Formula; Method; Result
C-doped Mo Σ3(110) twist GB (interstitial site 2); PET-MAD (a learned potential); "segregation energy per point defect -1.16 eV; grain boundary formation energy -0.23 J/m^2; grain boundary expansion 0.261 Å"
C-segregated Σ11(113) GB of Cu (6× cell, interstitial position 1); PET-MAD (a learned potential); "segregation energy per point defect -0.738 eV; grain boundary expansion 0.180 Å"
Mo Σ5(310) GB with C and O interstitials at sites 1 and 2, respectively, and C substituting for Mo at the small-volume site; PET-MAD (a learned potential); "segregation energy per point defect -1.82 eV; grain boundary expansion 1.48 Å"
Σ5(310) grain boundary in rhodium with oxygen atoms occupying interstices 1 and 2; PET-MAD (a learned potential); "segregation energy per point defect -1.52 eV; grain boundary expansion 1.09 Å"
Σ9(221) grain boundary in Ir with substitutional Cl at the tight site; PET-MAD (a learned potential); "segregation energy per point defect -1.60 eV; grain boundary expansion 1.15 Å"
Σ3(111) grain boundary in Cu, second form, with C in hole 1 and its roomy atom taken out and O for its tight atom, in a 4-fold cell; r2SCAN (our DFT code, on a learned potential's structure, mesh ang: 32); "segregation energy per point defect -0.403 eV; grain boundary formation energy 0.0524 J/m^2"
Mo Σ5(100) twist GB (O_Mo at the expanded site); PET-MAD (a learned potential); "segregation energy per point defect -0.186 eV; grain boundary formation energy 2.04 J/m^2; grain boundary expansion 0.346 Å"
a Σ9(114) grain boundary in Cu with S in hole 1 and its tight atom taken out; PET-MAD (a learned potential); "segregation energy per point defect -0.463 eV; grain boundary expansion 0.878 Å"
(10-11) grain boundary in ruthenium with carbon occupying interstitial position 3; PET-MAD (a learned potential); "segregation energy per point defect -0.456 eV; grain boundary expansion 0.436 Å"
Σ13(510) grain boundary in W with B at interstitial sites 1 and 3; LDA (VASP, on a learned potential's structure); segregation energy per point defect -3.29 eV
Ir Σ11(113) grain boundary with H at interstitial sites 1 and 2, S substituted at the loose site and Si substituted at the tight site (2-fold supercell); PET-MAD (a learned potential); "segregation energy per point defect -0.54 eV; grain boundary formation energy -0.955 J/m^2; grain boundary expansion 1.60 Å"
a (10-15) grain boundary in Ru with O in hole 2 and C for its roomy atom and S for its tight atom; DFT (r2SCAN); "segregation energy per point defect -1.32 eV; grain boundary formation energy -0.00021 J/m^2; grain boundary expansion 0.973 Å; specific resistance AR 0.9054 fΩ m²"
Σ5 twist (100) grain boundary in Cu with C in hole 1 and C in hole 2 and S for its roomy atom; r2SCAN (our DFT code, relaxing); "segregation energy per point defect -0.734 eV; grain boundary formation energy -0.242 J/m^2; grain boundary expansion 1.02 Å"
(11-21) boundary between ruthenium grains with O inserted in cavity 1 and S in cavity 2; DFT (r2SCAN); "segregation energy per point defect -0.332 eV; grain boundary formation energy 0.512 J/m^2; grain boundary expansion 1.05 Å; specific resistance AR 1.112 fΩ m²"
a (10-13) grain boundary in Ru, second form, with S for its tight atom; PET-MAD (a learned potential); "segregation energy per point defect -1.15 eV; grain boundary formation energy 0.0913 J/m^2; grain boundary expansion 0.625 Å"
Σ19(116) grain boundary in W with Cl in hole 1 and Cl in hole 2 and its tight atom taken out; r2SCAN (VASP, on a learned potential's structure, coarse mesh); "segregation energy per point defect -3.43 eV; grain boundary formation energy -0.68 J/m^2"
Cu Σ3(111) GB + V_Cu (loose site, 9× cell); PET-MAD (a learned potential); "segregation energy per point defect -0.00582 eV; grain boundary formation energy 0.406 J/m^2; grain boundary expansion 0.180 Å"
a Σ3(112) grain boundary in Mo with S in hole 1 and its roomy atom taken out and its tight atom taken out, in a 2-fold cell; PET-MAD (a learned potential); "segregation energy per point defect -1.45 eV; grain boundary expansion 0.788 Å"
Σ9(114) Mo grain boundary with the atom at the compressed site removed; DFT (r2SCAN); "segregation energy per point defect -3.02 eV; grain boundary formation energy 2.13 J/m^2; grain boundary expansion 0.317 Å; specific resistance AR 0.9017 fΩ m²"
Σ7(111) twist GB in copper containing substitutional phosphorus at the compressed site; PET-MAD (a learned potential); "segregation energy per point defect -0.119 eV; grain boundary formation energy 0.321 J/m^2; grain boundary expansion 0.427 Å"
3-fold supercell of the copper Σ3(111) grain boundary containing an open-site vacancy and substitutional oxygen on the compressed site; PET-MAD (a learned potential); "segregation energy per point defect -0.143 eV; grain boundary expansion 1.44 Å"
Σ13(510) grain boundary in W with H at interstitial site 1 and F at the roomy substitutional site; PET-MAD (a learned potential); "segregation energy per point defect -2.31 eV; grain boundary expansion 1.19 Å"
a (10-13) grain boundary in Ru with O for its roomy atom; r2SCAN (our DFT code, relaxing); "segregation energy per point defect -0.226 eV; grain boundary expansion 0.778 Å; specific resistance AR 0.747 fΩ m²"
Ir Σ5(310) GB with Si_i (site 1) + H_i (site 2); PET-MAD (a learned potential); "segregation energy per point defect -0.933 eV; grain boundary expansion 0.856 Å"
4-fold supercell of the Σ5(210) grain boundary in cobalt with carbon replacing the host atom at the small-volume site; PET-OMATPES (a learned potential); "segregation energy per point defect 0.196 eV; grain boundary formation energy 1.55 J/m^2; grain boundary expansion 0.272 Å"
Σ5(210) boundary in cobalt modeled in a 4-fold cell with an interstitial sulfur impurity at site 1; PET-OMATPES (a learned potential); "segregation energy per point defect -1.98 eV; grain boundary formation energy 0.923 J/m^2; grain boundary expansion 0.442 Å"
Σ5(310) CSL boundary in W decorated with P at interstice no. 1; r2SCAN (VASP, on a learned potential's structure, mesh ang: 32); segregation energy per point defect -3.06 eV
Σ5(310) boundary in tungsten modeled in a 2-fold cell with an interstitial carbon impurity at site 1; PET-MAD (a learned potential); "segregation energy per point defect -2.97 eV; grain boundary formation energy 0.647 J/m^2; grain boundary expansion 0.388 Å"
Ir Σ5(210) grain boundary co-doped with one H atom in void 2 and one Cl atom in place of Ir at the roomy site; PET-MAD (a learned potential); "segregation energy per point defect -1.69 eV; grain boundary expansion 3.16 Å"
(11-23) boundary between ruthenium grains with C inserted in cavity 1 and O in cavity 2; PET-MAD (a learned potential); "segregation energy per point defect -1.42 eV; grain boundary formation energy -0.0217 J/m^2; grain boundary expansion 0.522 Å"
Σ5 (210) grain boundary in rhodium with silicon replacing the host atom at the spacious site; PET-MAD (a learned potential); "segregation energy per point defect -1.63 eV; grain boundary formation energy -0.249 J/m^2; grain boundary expansion 0.896 Å"
B-decorated Σ11(113) boundary in Cu (interstitial position 1); PET-MAD (a learned potential); "segregation energy per point defect -0.84 eV; grain boundary formation energy -0.926 J/m^2; grain boundary expansion 0.447 Å"